r2SCAN predicts that BaGeV₂O₈ (space group P3̄, #147) (at 600 K) has a lattice thermal conductivity (a) of 1.8 W/(m K), a lattice thermal conductivity (b) of 1.8 W/(m K) and a lattice thermal conductivity (c) of 1.1 W/(m K).